DFT results

DFT (r2SCAN) gives the (001) surface of BeTa (Cmcm) a work function of 4.07 eV.
DFT (r2SCAN) predicts that the (100) surface of Ni$_{16}$Ti$_6$Ge$_7$ (Fm$\bar{3}$m) (spin-paired calculation) has a work function of 4.85 eV.
DFT (r2SCAN) predicts that the (10-11) surface of CeRh3B2 (P6/mmm) has a work function of 3.60 eV.
DFT (r2SCAN) predicts that the (111) surface of La2Au3Ge (Fmmm) has a work function of 3.70 eV.
DFT (r2SCAN) predicts that the (115) surface of Al$_4$AgCu$_{15}$ (P4/mmm) has a work function of 4.84 eV.
DFT (PBEsol) predicts that the (221) surface of L12 Pt$_3$Sc (Pm$\bar{3}$m) has a work function of 4.61 eV.
DFT (PBEsol) predicts that the (10$\bar{1}$0) surface of GaCr$_2$C MAX phase (P6$_3$/mmc) has a work function of 4.48 eV.
DFT (r2SCAN) gives the (01$\bar{1}$2) surface of GdBaO$_2$ (R$\bar{3}$m) a work function of 2.67 eV.
RPBE gives the (211) surface of CoFe$_3$ (P4/mmm) a work function of 4.16 eV.
r2SCAN+rVV10 gives the (011) surface of Dy3Ag6Sn5 (Immm) a work function of 4.30 eV.
DFT (r2SCAN) gives the (391) surface of Zr$_5$HfN$_3$ (Cmmm) a work function of 3.12 eV.
DFT (r2SCAN) predicts that the (311) surface of WTaB (Fmmm) has a work function of 4.56 eV.
DFT (r2SCAN) gives the (331) surface of AlAgPd$_2$ (Fm$\bar{3}$m) a work function of 4.42 eV.
DFT (PBEsol) gives the (110) surface of Zr4AlN2 (Cmcm) a work function of 3.07 eV.
DFT (r2SCAN) predicts that the (20$\bar{2}$3) surface of PtAs (P6$_3$/mmc) has a work function of 4.98 eV.
DFT (r2SCAN) predicts that the (0001) surface of Ti$_3$C$_2$Bi (P6$_3$/mmc) has a work function of 4.79 eV.